Simulation summary

* monoclinic La2Bi2O4TeSe (Pm, #6): Hartree-Fock (remark: doubtful: it includes the strain energy of another functional's geometry) energy of mixing from LaBiO2Se and LaBiO2Te in the P21/m structure 13.87 meV/atom